DFT results

r2SCAN predicts that MgZrZn10 (Pmmm) has a formation enthalpy of -0.14 eV atom⁻¹.

r²SCAN+U predicts that Ac3 Fe1 O6 (Cmc21, orthorhombic) has a formation enthalpy of -3.25 eV atom⁻¹.